DFT results

* As2O12PY3 (No. 21): vdW-DF3-opt2 (remark: doubtful: it includes the strain energy of another functional's geometry) energy of mixing from YPO4 and YAsO4 in the P6222 structure 1.769 meV/atom